crystal, symmetry, case, functional, min. optical phonon freq. at Γ (imag. as negative) [cm-1]
NaAgSc2Te4, P4/mmm, -, r²SCAN, -38.77
Bi₄Te₂Se, #166, "[1-100] axis strained by +1.6%, remaining dimensions unchanged", PET-OMAD-S+D3(BJ) (machine-learned potential), 34.00
Be₃ZnO₃Se, #6, -, SevenNet-0 (machine-learned potential), 80.18
4H-SiC, #186, -2% [11-20] uniaxial strain, Tersoff (force field), 215.6
ZrCrCSi, #160, -, PET-OMat-S (machine-learned potential), 153.1
Cu2O, Pn-3m, -0.75% biaxial strain in the (001) plane, GGA-PBEsol, 64.33
ZrRuN₂, #166, "[11-20] axis strained by +3%, remaining dimensions unchanged", SevenNet-0+D3(BJ) (machine-learned potential), -158.5
Sb2SeTe2, -, "sheet, +1% biaxial strain in its plane", GGA-PBE, 44.93